formula, symmetry, theory, result
Li2Ba2Mg2Al2GeSiN8, P1, DFT (r2SCAN), mass density 4.48 g cm⁻³; decomposition energy ΔE_d (compound minus competing phases) 53 meV per atom; E_coh per atom 4.64 eV atom⁻¹
AgRu₂S₂Cl, "I4/mmm, #139", DFT (r2SCAN), mass density 5.77 g cm⁻³; E_coh per atom 4.28 eV atom⁻¹; density of states at the Fermi level 0.18 per eV per atom